DFT results

a single Y adatom on bare GaN(10-10) was studied in r2SCAN+rVV10, where its shortest distance to an N atom at the transition state of the lowest-barrier hop equals 1.97 Å, its Δz from the clean surface's topmost atom, at the saddle point of the hop with the lowest activation energy equals 1.77 Å, its atoms-in-molecules (AIM) charge at the saddle point of the minimum-barrier hop equals 1.53 e and its abs(μ_spin) on the adatom (Hirshfeld, easiest-hop saddle) equals 0.16 μB.